| crystal | system | method | remark | result |
|---|---|---|---|---|
| reaction 26 NiSi(s) + Ni(dmap)2(g) → 27/2 Ni2Si(s) + 1/2 Si3N4(s) + SiO2(s) + 10 SiC(s) + 12 H2(g) | dmap: 1-dimethylamino-2-propoxide | optB88-vdW//rev-vdW-DF2 | this method missed its lab check, putting depositions too far uphill | electronic reaction energy -8.70 eV; reaction free energy with each gas at 1 bar (200 °C) -17.24 eV; reaction free energy with each gas at 1 bar (300 °C) -18.49 eV; reaction free energy with each gas at 1 bar (400 °C) -19.74 eV |
| B4 zinc oxide | point defect Au_Zn, charge +2, spin 1/2, about Cs symmetry, nucleus: Zn with 4 O at 1.94 to 2.01 Å, 2.01 Å from the atom with the most spin, mean of 2 alike | PBEsol on HSE06 geometries | - | quadrupole coupling eQVzz/h of ⁶⁷Zn 11.4 MHz; net spin on the atom (in its Voronoi cell) 0.016 electrons |